We ran r2SCAN+rVV10 with HSE06 band edges on a film of orthorhombic SrHfO3(010) on matlockite-type PbBrF(001) and found that its conduction band offset Ec(SrHfO3) − Ec(PbBrF) is 4.05 eV.
We ran r2SCAN+U on Ba2Fe3O8 (P-1) and found that its hole effective mass at 5 degrees from the crystallographic a direction is 1.6 m₀, its hole mass mh at 9° off the b-axis is 5.5 m₀ and its mh* (6° from c*) is 23 m₀.
We ran r2SCAN+SOC on Fe5Ga (Cmmm) and found that its Ga orbital moment for magnetization along the a axis is -0.002 μB and its Ga orbital moment for magnetization along the b axis is -0.002 μB.
When FeCu4Al5 (P4/mmm) is calculated with r2SCAN+SOC, the Fe orbital magnetic moment (spin quantization axis along c) is 0.026 μB and the Fe orbital moment for magnetization along the a axis is 0.027 μB.
When Cr2NiRh (Pmmn) is calculated with r2SCAN+SOC, the Cr orbital moment for magnetization along the b axis is 0.003 μB and the Cr orbital moment for magnetization along the a axis is 0.001 μB.
When electrons in As8Te9 (R-3m) is calculated with r2SCAN+SOC (remark: The undoped crystal's own electrons and holes change the coefficient by 10 μV/K or more up to 10¹⁹ per cm³ at 300 K, up to 10²⁰ at 600 K and up to 10²⁰ at 900 K, and the second set's often at heavier doping and lower temperature too. Those values hang on the overlap, and on giving electrons and holes the same relaxation time. r2SCAN can close a real gap. HSE06 gives these bands no gap), the thermopower at 900 K for a doping level of 1e+18 cm⁻³ is -36 uV/K and the thermopower at 900 K for a doping level of 1e+19 cm⁻³ is -41 uV/K.
When Mg2PtIrO8 (Cmmm) is calculated with r2SCAN, the magnitude of the Ir quadrupole coupling constant is 391 MHz and the highest ν_NQR(Ir) is 196 MHz.
We ran r2SCAN+SOC on MnFeIrSi (F-43m) and found that its magnetic anisotropy constant K is -5.27 MJ/m³ and its magnetic anisotropy energy (MAE) is -0.81 meV per magnetic atom.
We ran r2SCAN+rVV10 on BaInPbH (P3m1) and found that its N(EF) with SOC is 0.004 per eV per atom.
We ran r2SCAN+rVV10 with HSE06 band edges on a hydrogen monovacancy (VH) in C16H14N4O6 (P21/c) (Wyckoff position 4e at (0.29, 0.14, 0.99), chemical potentials fixed by the host's decomposition products) (remark: further charges may be stable) and found that its energy of formation for net charge +1 with the electron chemical potential at the VBM is 2.89 eV and its energy of formation for net charge -1 with the electron chemical potential at the VBM is 3.12 eV.
When conduction electrons in MgSb4Te7 (P-3m1) is calculated with r2SCAN+SOC (remark: The undoped crystal's own electrons and holes change the coefficient by 10 μV/K or more up to 10¹⁸ per cm³ at 300 K, up to 10¹⁹ at 600 K and up to 10¹⁹ at 900 K, and the second set's often at heavier doping and lower temperature too. Those values hang on the gap, and on giving electrons and holes the same relaxation time. r2SCAN can close a real gap. HSE06 gives these bands a gap of 0.12 eV), the thermopower at 900 K for a doping level of 1e+18 cm⁻³ is -12 uV/K and the thermopower at 900 K for a doping level of 1e+19 cm⁻³ is -51 uV/K.
We ran r2SCAN with HSE06 band edges on W on As's site in Cd3(AsO4)2 (P21/c) (site 4e at 0.39 0.09 0.19, in the growth that favours it most) and found that its ΔHf (EF = E_VBM + Eg/2) is -0.48 eV.
When Sr2ScO4 (I4/mmm) is calculated with r2SCAN, the spin stiffness D is 952 meV Å² and the exchange stiffness constant Aex is 3.6 pJ/m.
We ran r2SCAN on Na3GdF7 (P1) and found that its effective electron mass along c* is 1.4 m₀.
We ran r2SCAN+SOC on VCrPd (P4/nmm) and found that its Cr orbital magnetic moment (spin quantization axis along c) is -0.012 μB and its Cr orbital moment for magnetization along the a axis is -0.010 μB.
When Ca2NbO4 (Pbam) is calculated with r2SCAN, the enthalpy of formation is -3.1 eV per atom.
When Os-189 Mossbauer data on Os2B3 (P63/mmc) is calculated with r2SCAN, the quadrupole coupling eQV_zz at the Os site is -11.21 mm/s, the electric field gradient (EFG) Vzz at osmium nuclei is -15.7 ×10²¹ V/m² and the asymmetry parameter η of the Os EFG tensor is 0.00.
We ran r2SCAN on Ir-193 Mossbauer data on Ag2PdIrF8 (P-1) and found that its electric quadrupole splitting at the iridium nucleus is -3.68 mm/s, its electric field gradient (EFG) Vzz at iridium nuclei is -23.5 ×10²¹ V/m² and its asymmetry parameter η of the Ir EFG tensor is 0.31.
When MgPSeS2 (C2/m) is calculated with r2SCAN+rVV10, the one-dimensional rms displacement of Mg atoms at 298 K is 0.118 Å, the one-dimensional rms displacement of P atoms at 298 K is 0.093 Å, the one-dimensional rms displacement of Se atoms at 298 K is 0.105 Å and the one-dimensional rms displacement of S atoms at 298 K is 0.107 Å.
We ran r2SCAN with HSE06 band edges on Gd on Ga's site in GaVO4 (Cmcm) (in the growth that favours it most) and found that its energy of formation for net charge 0 with the electron chemical potential at the VBM is 1.66 eV.
We ran r2SCAN+rVV10 on BaAu2GeSe4 (I222) and found that its electric field gradient (EFG) Vzz at gold nuclei is -39.3 ×10²¹ V/m² and its asymmetry parameter η of the Au EFG tensor is 0.08.
When K2Pd(SO4)2 (P-1) (temperature: 300 K) is calculated with r2SCAN, the four-phonon percentage of the total scattering rate of heat-carrying phonons is 12 and the coherences' conductivity κC as a percentage of total lattice thermal conductivity is 15.
We ran r2SCAN+rVV10 with HSE06 band edges on orthorhombic Mo2C(010)/orthorhombic ScAlN2(010) [wurtzite (10-10)] (remark: this method failed a lab check: a barrier's change between two metals on one substrate) and found that its barrier height ΦBn is 2.01 eV and its barrier height ΦBp is 2.20 eV.
When nickel substituting for silicon (NiSi) in amorphous Hf16.67Si16.67O66.67 is calculated with HSE06 (remark: this method missed its lab check; a learned potential made the glass; only 2 of 6 sites gave a value), the 1σ site-to-site variation in the vertical trap level above EV, charge state change 0 to +1 is 0.01 eV.